{"formula": "diamond cubic silicon", "case": "substitutional O impurity (OSi), net magnetization 1 μB (q = +1), 0 μB (q = 0)", "xc": "r2SCAN", "remark": "it has rearranged away from the named sites; a lower electronic state was found; one charge would lose its carrier to a band; from an extrapolated curve; such values missed their lab check", "E_rel (q = +1, from the q = 0 geometry) [eV]": 0.37, "mean number of phonons emitted (Huang–Rhys factor) on relaxing in charge state +1 from the charge 0 geometry": 24}